r2SCAN meta-GGA run on Ti8Mn3Ag (P4/mmm) finished: K_0 = 139 GPa
rev-vdW-DF2 run on chlorine azide (N3Cl) (Cmc21) finished: mean atomic volume = 16.8 Å^3/atom
DFT (PBEsol) run on SnSi5 (C222) finished: formation energy per atom = 0.08 eV per atom
AM05 run on HfMnIr2 (Fm-3m) finished: computed bandgap = 0.00 eV
HSE06+D3 run on Hf2PtSe3Te3 (Cm), uniaxial [100] strain of -0.8% finished: distance from Pt to its farthest first-shell neighbor = 2.705 angstrom, average transverse strain = 0.137 %
DFT (PBEsol) run on MnPtCu2 (I4/mmm), parallel spins finished: lattice constant a = 3.693 angstrom, unit-cell edge length c = 7.522 angstrom, theoretical density = 12.21 g/cm³, mean nearest-neighbour (NN) spacing = 2.611 angstrom
DFT-LDA run on TaSn3Se8 (P2/m) (remark: doubtful: it includes the strain energy of another functional's geometry) finished: formation energy per atom = -0.44 eV per atom
rev-vdW-DF2 run on La4Al3Cd (C2/m) finished: formation energy per atom = -0.39 eV per atom
HSE06 hybrid DFT run on SrCuCrS3 (P21/m), moments alternating up-down-up-down finished: magnetic moment per atom = 0.00 μ_B/atom
r2SCAN meta-GGA run on CoPd7 (Fm-3m) finished: K_0 = 182 GPa
r2SCAN+rVV10 run on Sc2Si4O11 (P-1), +1.6% [100] uniaxial strain, lateral dimensions fixed finished: m_e* = 1.29 m₀
PBEsol+SOC run on PtFePdNi (P2/m) finished: magnetic moment per atom = 1.06 μ_B/atom